hafnium titanium silicide HfTiSi<sub>2</sub> (#31), (100) facet, 5.5 Å thick | RPBE (remark: doubtful: it includes the strain energy of another functional's geometry) | surface energy γ: 1.75 J m⁻²
Ni<sub>2</sub>GeSi (#26), (010) facet, 17.2 Å thick | DFT (PBE) | surface energy γ: 1.92 J m⁻²
Ag-Al compound AgAl<sub>6</sub> (#12), (100) facet, 13.0 Å thick | MACE-MPA-0 (machine-learned potential) | surface energy γ: 0.95 J m⁻²
Ti4C3N (R-3m), (11-20) surface, 6.0 Å film | DFT (PBEsol) | surface energy γ: 3.71 J m⁻²
Ni-Fe compound Ni<sub>3</sub>Fe (#139), (100) facet, 3.5 Å thick | DFT (PBEsol) | surface energy γ: 2.70 J m⁻²
Cd<sub>5</sub>STe<sub>4</sub> (#160), (11-20) facet, 8.9 Å thick | DFT (LDA) | surface energy γ: 0.32 J m⁻²
cubic zinc(II) selenide, (110) facet, 11.8 Å thick | PET-OMat-S (machine-learned potential) | surface energy γ: 0.31 J m⁻²; vs lab value: surface energy 0.6 J/m² ((110) face, fracture energy, fracture experiments)
ZrTiO4 (I-4m2), (100) surface, 7.8 Å film | DFT (PBEsol) (remark: doubtful: it includes the strain energy of another functional's geometry) | surface energy γ: 0.69 J m⁻²
Ti2IrCo2Al (Amm2), (010) surface, 5.6 Å film | PET-OMat-S (machine-learned potential) | surface energy γ: 2.06 J m⁻²
iron cobalt boride FeCoB<sub>2</sub> (#31), (100) facet, 6.0 Å thick | PET-OMat-S (machine-learned potential) | surface energy γ: 2.98 J m⁻²
bismuth oxyselenide (#139), (101) facet, 7.4 Å thick | DFT (PBEsol) | surface energy γ: 0.49 J m⁻²
niobium stannide (#221), (111) facet, 9.6 Å thick | DFT (PBEsol) | surface energy γ: 1.83 J m⁻²
sodium iron arsenide (#129), (100) facet, 9.8 Å thick | DFT (LDA) (remark: doubtful: it includes the strain energy of another functional's geometry) | surface energy γ: 1.25 J m⁻²
silver iron arsenide AgFeAs (#129), (001) facet, 6.1 Å thick | DFT (PBEsol) (remark: doubtful: it includes the strain energy of another functional's geometry) | surface energy γ: 0.84 J m⁻²
LiSc (P4/nmm), (100) surface, 9.6 Å film | DFT (r2SCAN) (remark: doubtful: it includes the strain energy of another functional's geometry) | surface energy γ: 0.94 J m⁻²
titanium molybdenum carbide TiMoC (#156), (11-20) facet, 6.0 Å thick | DFT (PBEsol) | surface energy γ: 3.36 J m⁻²